Computed values

r2SCAN+rVV10//rev-vdW-DF2 predicts that Ru(cyclo[CCHCHCHCHCH])/Ru(0001) (remark: the same calculation in rev-vdW-DF2 missed its lab check) has an E_f [reference phases: Ru(s), CH₄(g), H₂(g)] of 6.70 eV.